First-principles data

Compound & Case & Method & Remark & Core-level Ga 2p binding-energy shift (relative to its element's mean in the defect-free film, mean over 12 sites where that is Ga) [eV] & Core-level Ga 2p binding-energy shift (relative to its element's mean in the defect-free film, lowest of 12 sites where that is Ga) [eV] & Core-level Ga 2p binding-energy shift (relative to its element's mean in the defect-free film, highest of 12 sites where that is Ga) [eV] & Core-level Ga 2p binding-energy shift (relative to its element's mean in the defect-free film, mean over the 5 sites where it's bonded to 3 O and 1 H) [eV] & Core-level Ga 2p binding-energy shift (relative to its element's mean in the defect-free film, mean over the 7 sites where it's bonded to 4 O and 1 H) [eV] & Core-level In 3d binding-energy shift (relative to its element's mean in the defect-free film, mean over 6 sites where that is In) [eV] \\
\hline
InGaZnO4 quenched into the amorphous state at 270 K ps⁻¹ & nearest metal to an H on metal at interstitial H (charge -1) & r²SCAN ΔSCF & not checked against measurements; a learned potential made the glass; without the cell's charged background, about 0.2 eV higher per unit of positive charge; some sites include a lasting rearrangement of the glass; most sites probably have a lower form & -0.29 & -0.61 & 0.16 & -0.26 & -0.32 & -0.05 \\